Simulation summary

r2SCAN+rVV10 gives the etch step *Hf + *OH + HF(g) + H2O(g) → *Hf-F + H2O(g) + H2O(g) (HF turning OH into H2O, with H2O as the proton's relay) on hydroxylated monoclinic HfO2(001), with 7.6 bridging OH per nm² (1.06 nm² cell) a length of the new Hf-F bond in the product of 1.96 Å.